alpha-aluminum oxide, fluorine–hydrogen complex (F_{O}–Hᵢ), charge -1, spin 1/2, about C1 symmetry, nucleus: Al with 5 O at 1.85 to 2.13 Å, with the most spin / r2SCAN on HSE06 geometries (remark: this charge is never the stable one) / ²⁷Al nuclear quadrupole coupling constant (NQCC) -11.2 MHz / local spin population from Voronoi analysis 0.288 electrons
aluminum nitride, germanium atom occupying a nitrogen lattice site, charge +1, spin 1, about Cs symmetry, nucleus: Al with 4 N at 1.86 to 1.93 Å, 4.71 Å from the atom with the most spin, mean of 2 alike / r2SCAN on HSE06 geometries (remark: the sign means little, as η is near 1) / ²⁷Al nuclear quadrupole coupling constant (NQCC) -5.63 MHz